BaMg$_9$Rh$_2$ (I4$_1$/amd) by r2SCAN -> plasma frequency 3.06 eV, Fermi-surface rms average of v$_F$ 4.07 ×10⁵ m/s, ρλ 23.0 ×10⁻¹⁶ Ω m², minimum unscreened plasma frequency 2.96 eV, max. plasma freq. 3.24 eV, resistivity–mean free path product along the best axis 21.1 ×10⁻¹⁶ Ω m²
Cs$_2$V$_3$MoF$_{12}$ (R-3m) by r2SCAN+U -> plasma frequency 0.33 eV, Fermi-surface rms average of v$_F$ 1.05 ×10⁵ m/s, ρλ 481 ×10⁻¹⁶ Ω m², minimum unscreened plasma frequency 0.01 eV, max. plasma freq. 0.40 eV, resistivity–mean free path product along the best axis 321 ×10⁻¹⁶ Ω m²